First-principles data

1. K3AuTe in Cmcm: r²SCAN electronic permittivity by r2SCAN 4.07
2. double perovskite Ca2ScNbO6: r²SCAN electronic permittivity by r2SCAN 4.53
3. tetragonal Al2BiAs (aluminum bismuth arsenide) in P-4m2: r²SCAN electronic permittivity by r2SCAN 11.16
4. LiBeAs in P4/nmm: r²SCAN electronic permittivity by r2SCAN 8.09